Calculated properties

| Crystal | Space group | Method | Remark | Hill-averaged shear modulus GH [GPa] | Young's modulus (Voigt–Reuss–Hill average) [GPa] | C11 [GPa] | C12 [GPa] | C13 [GPa] | C33 [GPa] |
|---|---|---|---|---|---|---|---|---|---|
| TiWZn4 | P4/mmm | MACE-MPA-0 (machine-learned potential) | doubtful: it relaxed to a cell whose proportions differ from the given one's by over 8% | 55.10 | 145.8 | 211.9 | 113.2 | 117.2 | 143.2 |